When an As dangling bond (backed by two Ga and one In) with added OH near the interface of Al2O3 on In0.5Ga0.5As(110) (0.6 Å below interface 1 on the In$_{0.5}$Ga$_{0.5}$As side, top Al$_2$O$_3$/In$_{0.5}$Ga$_{0.5}$As(110) interface) is calculated with HISS (remark: one site in one model; the defect moves or rebonds away from this site; the site was built around H, so may be tight; a lower structure may be missing; the passivant doesn't stay bonded at the defect; its depth differs with its charge; not checked against measurements), the passivation reaction energy (negative if exothermic) exchanging atoms with O2 molecules and H2 molecules (Fermi level at mid-gap of In0.5Ga0.5As) is -3.27 eV and the passivation reaction energy (negative if exothermic) from H2O, releasing 1/2 H2 (Fermi level at mid-gap of In0.5Ga0.5As) is -0.51 eV.